First-principles data

We ran HISS on Ba on Hf's site next to interstitial H in monoclinic HfO2 in P21/c (net spin 1 μB at charge 0 and 0 μB at charge -1, in a metastable form at charge -1) (remark: one charge is never the lowest (negative U); the host also self-traps holes; such values missed their lab check) and found that its vertical emission energy if radiative (hole capture at charge -1) is 0.44 eV and its vertical photoionization energy (hole release from charge 0) is 3.62 eV.